{"formula": "adsorbed HI on chd-precovered (1.9 nm⁻²) Ru(0001)", "case": "1.59 nm² cell, chd: 1,3-cyclohexadiene", "xc": "rev-vdW-DF2", "net Bader charge of the adsorbate [e]": -0.04, "ΔΦ_ads [eV]": -0.07, "highest harmonic vibrational frequency of the adsorbate [cm^-1]": 1311}